DFT results

compound & space group & case & theory & remark & conduction-band effective mass [m0] \\
\hline
LiLa$_{2}$AuO$_{2}$TeS & Pmm2, no. 25 & 1 + 1 superlattice & DFT-r2SCAN & doubtful & 0.34 \\